DFT results

## interstitial H in a stack of amorphous HfO2 between TaN(001) electrodes, 3.2 Å inside the electrode from interface 1, 8.0×10¹³ per cm²
PBEsol results
remark: one site in one model
Bader effective charge of the H atom (negative = electrons gained): -0.51 e

## SiH2OC(CH3)(CHC(CH3)(O)) adsorbed on Si-terminated CoSi2(111)
optB88-vdW//rev-vdW-DF2 results
remark: the same calculation in rev-vdW-DF2 missed its lab check
formation energy relative to CH$_4$(g), H$_2$O(g), SiH$_4$(g) and H$_2$(g): 3.23 eV

## C atom in an interstitial site of the asymmetric 22° (10 -9 -1 7)/(5 -11 6 7) GB in hcp Ru, site 85 of 101, sorted from most to least stable with an ML potential, 0.84 solute atoms nm⁻²
PBEsol + Landauer transport results
remark: the same calculation in r2SCAN missed its lab check on pure metals' clean boundaries
solute-induced increase in specific grain boundary resistance: 0.046 fΩ m²
ASR (area-specific resistance): 0.714 fΩ m²
mean probability of electron backscattering into the (10 -9 -1 7) grain for incidence from that grain: 52.4 %
mean probability of electron backscattering into the (5 -11 6 7) grain for incidence from that grain: 53.6 %
area-normalized Landauer conductance: 0.7427 ×10¹⁵ S/m²

## KAu$_4$Sn$_6$ (Fddd, No. 70), r2SCAN-optimized geometry with lattice parameters a < b < c
r2SCAN + spin-orbit coupling + Boltzmann transport with a constant mean free path results
remark: not checked against measurements
relative resistivity change in a transverse magnetic field (orbital effect, averaged over three axes, B times mean free path of 100 T nm): 6.2 %
relative resistivity change in a transverse magnetic field (orbital effect, averaged over three axes, B times mean free path of 1000 T nm): 120 %
relative resistivity change from orbital motion in a longitudinal magnetic field, averaged over three axes at Bℓ = 100 T nm: 3.2 %
relative resistivity change from orbital motion in a longitudinal magnetic field, averaged over three axes at Bℓ = 1000 T nm: 34 %

## La$_3$Al (Pm-3m, No. 221)
RPBE + Boltzmann transport with electron-phonon scattering results
remark: the same calculation in r2SCAN missed its lab check; the lattice has imaginary phonons at 295 K in one or more functionals; the mean free path is too short for Boltzmann transport to be reliable
phonon contribution to the electrical resistivity at 295 K: 123 μΩ-cm
EMFP at 295 K (ρλ product / phonon-limited resistivity): 0.972 nm

## the aqueous cleavage of the Si-N bond of Si(NH2)2F-NHSiH3 (a cluster model of silicon nitride) by F⁻, no further explicit waters, etchant at 1 mol/L, associative path
ωB97M-V/C-PCM//B3LYP-D4 results
remark: this method missed its lab check; with so few waters the separated reactants lie too high, so the etchant seems too reactive; ωB97M-V's Si-N barriers are far below those from measured etch rates
overall free-energy barrier ΔG‡ (25 °C, largest climb from the reactants or any earlier minimum): 125.6 kJ/mol
common logarithm of the transition-state theory (TST) rate per bond per second in 1 molar etchant at 25 °C: -9.2

## Si(100)-(2×1), with one F on each dimer atom, etch step (*O)(*Si)(*SiF)SiF + HF(g) → (*Si)(*SiF)SiF2···*OH (HF adding across the Si-O back bond; O inserted in one of its back bonds), 1.18 nm² cell
HSE06-D3(BJ)//r2SCAN+rVV10 with a CCSD(T) cluster correction results
remark: not checked against measurements
reactant adsorption energy (negative if bound): -0.34 eV
reaction energy from separated reactants to product: 0.51 eV

## an isolated pair of neutral Sc and Sb atoms, lowest electronic state found, relative to the separate atoms
scalar-relativistic LDA results
remark: not checked against measurements
potential energy of interaction with the atoms 0.25 Å apart: 10929.9 eV
potential energy of interaction with the atoms 0.3 Å apart: 7107.3 eV
potential energy of interaction with the atoms 0.35 Å apart: 4788.6 eV
potential energy of interaction with the atoms 0.4 Å apart: 3357.6 eV
potential energy of interaction with the atoms 0.45 Å apart: 2435.2 eV
potential energy of interaction with the atoms 0.5 Å apart: 1818.7 eV

## gaseous RhF(OH)⁻, anion of: fluoro(hydroxo)rhodium
ωB97M-V//ωB97X-D3(BJ) results
2S+1 (ground state): 3

## clean m-ZrO$_2$(-111), Cl atom (bonded to 2 Zr of the surface) of reacted SiMe3Cl (split into C3H9Si (on O) and Cl (on Zr)), areal coverage of 0.75 per square nanometer
r2SCAN on r2SCAN+rVV10 geometries results
remark: other products may be lower
initial-state Bader charge of Cl (no core hole): -0.72 e
QTAIM charge of Cl in the presence of the core hole, including the hole's charge: 0.01 e
gain in QTAIM electron population of the adsorbate due to the core hole (exaggerates the charge transfer): 0.24

## an isolated pair of neutral Cd and Hg atoms, lowest electronic state found, head-on collision, by centre-of-mass energy
scalar-relativistic LDA results
remark: not checked against measurements
internuclear separation at closest approach for E = 1 eV: 2.285 Å
internuclear separation at closest approach for E = 3 eV: 2.080 Å
internuclear separation at closest approach for E = 10 eV: 1.818 Å
internuclear separation at closest approach for E = 30 eV: 1.565 Å
internuclear separation at closest approach for E = 100 eV: 1.276 Å
internuclear separation at closest approach for E = 300 eV: 1.014 Å

## monoclinic hafnium oxide (P2$_1$/c, No. 14), Sn$_{\mathrm{Hf}}$-v$_{\mathrm{O}}$ pair, O site with 3 Hf ligands, mean bond length 2.08 Å, net spin moment 0 μB when the charge is +2 and 1 μB when it is +1, metastable geometry at charge +1
DD-r2SCAN results
remark: one charge is never the lowest (negative U); the host also self-traps holes; such values missed their lab check
PL band width W(0 K) for hole capture by the +1 state: 0.56 eV

## gas-phase reaction Te(NHMe)2 → TeH(NHMe) + HN=CH2
ωB97M-V//PBE0-D3(BJ) results
remark: not checked against measurements
enthalpy change of the reaction at 298 K: 80.9 kJ/mol
reaction Gibbs free energy at 298 K and 1 bar: 31 kJ/mol
reaction Gibbs free energy at 500 K and 1 bar: -3 kJ/mol
reaction Gibbs free energy at 700 K and 1 bar: -37 kJ/mol

## first transition state in the aqueous cleavage of the Si-O bond of Si(OSiH3)2(NH2)-OSiH3 (a cluster model of silicon oxynitride) by HF2⁻, 3 further explicit waters, etchant at 1 mol/L, associative path; at this point: Si-F forms
ωB97M-V/SMD//B3LYP-D4 results
Si-O Wiberg bond order (bond to the leaving group): 0.77
IAO atomic charge at the Si centre: 1.91 e
charge of the departing O atom in the intrinsic atomic orbital basis: -1.00 e
Wiberg bond order (WBO) of the forming silicon–fluorine bond: 0.15

## Kr–Ag pair (neutral atoms, isolated), classical trajectories on the repulsive branch of the lowest potential curve found, at the stated c.m. energy
scalar-relativistic LDA results
remark: not checked against measurements
σ$_m$ at 100 eV: 4.70 Å²
σ$_m$ at 300 eV: 3.02 Å²
σ$_m$ at 1000 eV: 1.71 Å²
σ$_m$ at 3000 eV: 0.891 Å²

## fluorinated w-ZnO(10-10) (11.9 F/nm²), ligand transfer F* + SiCl2(CH3)2 → Cl* + SiFCl(CH3)2, which hands Cl to a top Zn atom (originally bonded to 4 F and 1 O), 1.34 nm² surface cell
transition-state theory on RPBE//r2SCAN+rVV10 results
remark: r2SCAN+rVV10 missed its lab check on barriers; a higher saddle may lie on the way; the surface is metastable, as it has a lower form
log10 r (r in s⁻¹ per free site) from the gas phase at 1 Torr, 150 °C: -13.7
log10 r (r in s⁻¹ per free site) from the gas phase at 1 Torr, 250 °C: -11.0
log10 r (r in s⁻¹ per free site) from the gas phase at 1 Torr, 350 °C: -9.1